First-principles data

PBEsol run on Cd4Zn4Se7Te [P3m1] finished: ΔHf = -0.54 eV/atom